Simulation summary

Q: What does HSE06 on r2SCAN geometries give for an In atom (bonded to 5 O; 3.93 Å from the defect) at interstitial H (charge +1; as a hydroxyl; nearest metals Ga at 2.3 Å, Zn at 2.4 Å, Zn at 2.6 Å, In at 2.8 Å and In at 2.8 Å) in amorphous InGaZnO4 (remark: such values missed their lab check, which had only other elements; a learned potential made the glass; includes a lasting rearrangement of the glass)?
A: The ¹¹⁵In quadrupolar coupling constant C_Q is 344 MHz.

Q: What does PBEsol ΔSCF on r2SCAN+rVV10 geometries give for an O atom (bonded to C and Nb; one of 5 alike) of intact adsorbed Nb(OEt)5 on α-cristobalite SiO₂(101) with 4.9 Q³ silanols/nm² (coverage 0.61 per nm²) (remark: its lab check passed, but had no case like this)?
A: The O 1s core-electron binding energy (CEBE) from the adsorbate-free substrate's vacuum level on a scale anchored to one measured line is 536.36 eV and the ΔBE(O 1s) vs. the substrate peak is -1.58 eV.

Q: What does ωB97M-V//r2SCAN+rVV10 give for (dimethylamino)trimethylsilane adsorbed on bare amorphous HfO2 (1.19 nm² cell) (remark: not checked against measurements; one patch of a glass that a learned potential made)?
A: The molecular adsorption energy (negative if bound) is -1.91 eV.

Q: What does harmonic transition-state theory on rev-vdW-DF2 give for the decomposition of adsorbed cyclo[CH₂CH₂CH₂CHCHCH] to adsorbed 1,3-cyclohexadiene and adsorbed H on Ru(0001) (chd: 1,3-cyclohexadiene) (remark: this method missed its lab check on barriers)?
A: The lg(k_fwd/s⁻¹) at 200 °C is 9.4, the lg(k_fwd/s⁻¹) at 300 °C is 10.1, the lg(k_fwd/s⁻¹) at 400 °C is 10.6 and the lg(k_rev/s⁻¹) at 300 °C, site-normalised, unit coverages is 6.6.